First-principles data

1. the gas-phase dissociative electron attachment e⁻ + BMe2(SiMe3) → BMe(SiMe3)⁻ + CH3: B2GP-PLYP-D3(BJ)//ωB97X-D3(BJ) (remark: not checked against measurements) reaction threshold energy from thermochemistry at 0 K 3.84 eV
2. isomerization of the cyclic adsorbate cyclo[CCCHCHCCHCHCH]* to ring-opened CHCHCCCHCHCCH* on Rh(100): RPBE//rev-vdW-DF2 (remark: not checked against measurements) reaction energy with each species adsorbed separately -1.14 eV
3. cation-codoped polar orthorhombic Hf0.5Zr0.5O2 containing Y (6.25% of cation sites) and Ta (6.25% of cation sites), ε = -2% (biaxial), (001) film, Hf14Zr14Y2Ta2O64 SQS supercell, uniform P reversal, oxygen moving across the cation planes via a Pbcm structure: LDA (remark: not checked against measurements) polarization reversal barrier 126.2 meV per formula unit, end-point energy difference of the switching path (final minus initial) at fixed dopant arrangement -0.4 meV per formula unit, switched charge density along c divided by two (Ps) 67.0 μC/cm²
4. Al3Ir (P6_3/mmc), free-standing 1.16 nm thick (0001) film, conduction along [11-20] at 300 K, slab of 9 atomic layers cleaved to leave Al 1.32 Å above the underlying Al/Ir plane on each face: RPBE on rescaled r²SCAN geometries (remark: not checked against measurements) ballistic conductance divided by width (Gb/W) 5.92 G₀/nm, G_ballistic/A 0.391 ×10¹⁵ S/m², conductance per unit cross section relative to bulk in the ballistic limit 1.51, σ/σ_bulk in the constant relaxation time approximation with τ = τ_bulk 1.75, G↑/(G↑ + G↓) in the ballistic limit (↑ = majority spin) 67 %
5. N_O-H complex near the a-Al2O3/a-In3GaZn2O8 interface, 0.1 Å deep in a-In3GaZn2O8, measured from interface 1: HSE06 (remark: one site in one model) total spin magnetization in charge state 0 0.00 μB
6. reaction of SiH2I2 with HBr to form SiHBrI2 and H2 in the gas phase: PW6B95-D3(BJ)//ωB97X-D3(BJ) ΔH of reaction at 298 K -75.4 kJ/mol
7. Sb-substituted CoSi2(110) (one Co replaced in the terminating Co/Si plane), Sb shifts off the site during geometry optimization: rev-vdW-DF2 z(Sb) − z(top atoms of clean surface) 0.88 Å, Sb displacement from the ideal lattice site 0.88 Å, shortest Sb–Si distance 2.78 Å, Sb Bader charge -0.04 e, max. host atom displacement 0.40 Å
8. α-cristobalite SiO2(101) with 4.9 single silanols per nm², reaction O-AlEt(OH)* + H2O → O-Al(OH)2* + C2H6 (co-reactant's ligand exchange; following O-H* + AlEt3 → O-AlEt2* + C2H6 and then O-AlEt2* + H2O → O-AlEt(OH)* + C2H6; the grafted Al is bonded to one O and one OH of the surface), 1.63 nm² cell: r²SCAN+rVV10 E_HOMO (slab, vs. vacuum, before reaction) -6.40 eV, position of the initial slab's lowest empty electronic state relative to E_vac -1.46 eV, outward dipole moment of the cell at the transition state relative to the unreacted surface 0.07 e Å
9. fluorinated monoclinic HfO2(001), with 7.6 bridging F per nm², recoil ejection of F from the surface, kick 50° from the outward normal at a random open azimuth to the F atom, which has 2 F-Hf bonds to the surface and is outermost, 1.06 nm² cell at 0 K: r²SCAN molecular dynamics (remark: not checked against measurements; a weaker kick sends it skimming sideways, and might free it in the end; from the kinematics of one elastic head-on hit from behind, so not a sputtering threshold) minimum He ion energy needed to transfer the threshold recoil energy 23.6 eV, minimum Ne ion energy needed to transfer the threshold recoil energy 13.6 eV, minimum Ar ion energy needed to transfer the threshold recoil energy 15.5 eV, minimum Kr ion energy needed to transfer the threshold recoil energy 22.5 eV, minimum Xe ion energy needed to transfer the threshold recoil energy 30.7 eV, critical electron-beam energy for recoil ejection 106 keV
10. bare Ge(100)-p(2×2), buckled-dimer reconstruction, reaction TiCl3* → TiCl2* + Cl* (further dissociation; following TiCl4 → TiCl3* + Cl*; the grafted Ti is bonded to two Ge of the surface), 1.28 nm² supercell: rev-vdW-DF2//r²SCAN+rVV10 (remark: not checked against measurements; a spin crossing wasn't calculated) reaction barrier 1.61 eV
11. near-interface Al-O bond (regular, non-defective) in the Al2O3/In0.5Ga0.5As(001) stack with the As-terminated substrate, 1.0 Å into the amorphous Al2O3 from interface 1, the upper As-terminated (001) face of In0.5Ga0.5As against Al2O3, total charge 0, reaction: Al-O + HCl → Al-Cl + H-O: r²SCAN+rVV10 (remark: one path at one site in one model; the bonds that change differ from those named; an end point may not be fully relaxed; more than one step, with one saddle converged; not checked against measurements) relative energy of the transition state (zero: separated neutral site and HCl gas molecule) 1.65 eV
12. hexagonal La2O3 (P-3m1), O_i-Hf_La, charge state +1, 6-fold coordinated O site, C1 symmetry: PBEsol at r²SCAN's lattice O–O bond length at the defect 1.460 Å
13. zinc-blende InP, In_P, net spin moment: 1 μB for charge -1, 0 μB for charge -2: HISS + one-dimensional multiphonon theory with HSE06 coupling (remark: depends on where the coupling is taken; such values missed their lab check badly, and real capture can be far faster) electron capture cross section by direct multiphonon emission at 300 K for the defect in charge state -1 2e-18 cm²
14. NiGe (Pnma), MnP structure with b < a < c, sheared on the (101) plane in the [010] direction, remaining stresses relaxed to zero: RPBE (remark: not checked against measurements; the functionals may not fail in the same way) engineering shear strain γ at the ideal shear strength 10.5 %
15. SiC (P63mc), recoiling C atom, 4H polytype, on one of the polytype's inequivalent sites, bonded to 4 Si, 192-atom cell at 0 K, kicked about 3° off [000-1], 3° from pointing at a bonded neighbour, on a line that passes 0.1 Å from the Si atom 1.9 Å ahead, one trajectory after a recoil of 97.2 eV: PBEsol on r²SCAN geometries (remark: not checked against measurements; run without spin, though a magnetic state lies lower) excess energy of the relaxed damaged cell over the undamaged cell 16.05 eV
16. bare C54-TiSi2(001), recoil ejection of Si from the surface, kick along the outward normal to the Si atom, which has 4 Si-Ti and 3 Si-Si bonds to the surface and is outermost, 1.57 nm² cell at 0 K, one trajectory after a recoil of 5.949 eV: r²SCAN molecular dynamics local magnetic moment in the atomic spheres of the Si at 8.43 fs 0.00 μB, local magnetic moment in the atomic spheres of the Si at 17.45 fs 0.00 μB, local magnetic moment in the atomic spheres of the Si at 25.5 fs 0.00 μB, local magnetic moment in the atomic spheres of the Si at 36.18 fs 0.00 μB, local magnetic moment in the atomic spheres of the Si at 48.9 fs 0.34 μB, local magnetic moment in the atomic spheres of the Si at 64.62 fs 0.50 μB